DFT results

Formula, Symmetry, System, Functional, Remark, Result
"InGaZnO₄ (amorphous, low density, 4.75 g/cm³)", -, "O atom (bonded to 2 In and 2 Zn; 3.77 Å from the defect) at an O vacancy holding one H (charge +1; as H on metal; the missing O was bonded to 2 In, 1 Ga and 1 Zn; nearest metals Zn at 2.1 Å, Ga at 2.2 Å, In at 2.6 Å, In at 2.7 Å and Ga at 3.3 Å)", HSE06 on r2SCAN geometries, such values missed their lab check; a learned potential made the glass, NQCC C_Q for ¹⁷O 2.98 MHz
gas-phase reaction AlH3 + NH3 → AlH2(NH2) + H2, -, -, PBE0-D3(BJ), not checked against measurements; the barrier from the reactants' complex may be much higher, "ΔH‡ (298 K), one step, relative to separated reactants -10.7 kJ/mol; ΔS‡ (298 K, 1 bar), one step, relative to separated reactants -133 J/(mol K)"
"amorphous Si₃N₄, surface groups: 4.3 NH₂/nm² + 4.3 NH/nm²", -, "bis(tert-butylimido)bis(dimethylamido)molybdenum adsorbed on a full inhibitor layer of acetic acid (bound by AcOH + NH2* → C2H3O2* + NH3; 4.3 per nm²), less one molecule per cell,, A = 1.16 nm² per cell", transition-state theory on ωB97M-V//r2SCAN+rVV10, not checked against measurements; one patch of a glass that a learned potential made; the slab has a lower form; with estimated vibrations, molecular desorption activation energy from the local Arrhenius slope at 250 °C 1.00 eV; common logarithm of k_des in s⁻¹ for the molecularly adsorbed species leaving intact at 150 °C 7.8; common logarithm of k_des in s⁻¹ for the molecularly adsorbed species leaving intact at 250 °C 10.1; common logarithm of k_des in s⁻¹ for the molecularly adsorbed species leaving intact at 350 °C 11.6
wurtzite CdS, P63mc, Zr on Cd's site, r2SCAN+rVV10, -, "nearest-neighbour Zr–S distance, charge state +1 2.49 angstrom; Δr(Zr) from the lattice site, q = +1 0.07 angstrom"